First-principles data

| compound | space group | system | theory | remark | relaxed ΔW_sep per Cu atom (bulk-to-surface E_seg, negative if embrittling) [eV] | relative change in relaxed cleavage energy compared with the pristine crystal [%] |
|---|---|---|---|---|---|---|
| rhodium metal | Fm-3m, no. 225 | (111) cleavage through a layer of substitutional Cu on Rh sites, Cu areal density 4.0 nm⁻², i.e. 1 per 4 in-plane primitive cells, uncharged cell, interlayer spacing 2.19 Å at the cut | PBEsol on rescaled r²SCAN geometries | the same calculation in r2SCAN missed its lab check; may be of another magnetic state | -0.35 | -4.7 |